With DFT-r2SCAN, we obtain for Cd1 Mg2 Se2 Te1 (Cmc2₁, orthorhombic) (-2% uniaxial strain along [100]) a static dielectric constant of 8. With LDA (VWN), we obtain for La1 Sr1 (P3̄m1, trigonal) (remark: doubtful) an average Fermi velocity of 1.823 10⁵ m/s. Calculations on La1 P2 Y1 (P4/mmm, tetragonal) with DFT-PBEsol yield an atomic volume of 24 A^3/atom. With SevenNet-l3i5 (machine-learned potential), we obtain for Cu10 Pt1 Rh1 (C2/m, monoclinic) an E_form of 0.0 eV/atom. Calculations on P1 Ta1 Ti1 (Pmmn, orthorhombic) with MACE-MPA-0 (machine-learned potential) (remark: doubtful: it relaxed to a cell whose proportions differ from the given one's by over 8%) yield a lowest zone-center optical phonon frequency (negative if imaginary) of 113.5 1/cm. With DFT-PBEsol, we obtain for Cd1 Na1 Rb1 Se2 (I4̄m2, tetragonal) a lowest zone-center optical phonon frequency (negative if imaginary) of 42.01 1/cm. With DFT-PBEsol, we obtain for KNa7Se4 (P-43m) a conduction-band effective mass of 0.24 m_e. With DFT-r2SCAN, we obtain for As1 B5 N2 P2 (I4̄m2, tetragonal) (at 5 GPa) (remark: without LO-TO splitting) a highest Γ-point phonon frequency of 960 1/cm. With PET-OMAD-S (machine-learned potential), we obtain for In5As2Sb3 (Imm2) an atomic volume of 32 A^3/atom. With SCAN+rVV10, we obtain for Ag2 Al1 La1 (R3̄m, rhombohedral) a density of states within about 0.2 eV of the Fermi energy of 0.650 states/eV per atom and an average Fermi velocity of 4.843 10⁵ m/s. With DFT-PBEsol, we obtain for Au1 Cu2 Sn2 (P3m1, trigonal) a density of states within about 0.2 eV of the Fermi energy of 0.387 states/eV per atom, a direction-averaged ωp of 6.698 eV, a bare in-plane plasma frequency ωp,ab of 7.114 eV, a c-axis Drude plasma frequency of 5.777 eV, a ρ × λ (directional average) of 10.60 10⁻¹⁶ Ω m² and a basal-plane ρλ of 9.774 10⁻¹⁶ Ω m². Calculations on GaAl2P2Sb (I-4m2) (-2.4% uniaxial strain along [001]) with DFT-r2SCAN yield an E(ε) − E(0) of 3.466 meV per atom and a σ_uniaxial (tensile > 0) of -1.913 GPa.